SrYAu2Ga2 (space group P-3m1) | r2SCAN | states at the Fermi level: 0.47 per eV per atom
CrFe3 (space group Pm-3n) | r2SCAN | states at the Fermi level: 0.52 per eV per atom
FePt9Sn2 (space group P4/mmm) | r2SCAN | states at the Fermi level: 0.44 per eV per atom
NbGeSb (space group P4/nmm) | r2SCAN | states at the Fermi level: 0.23 per eV per atom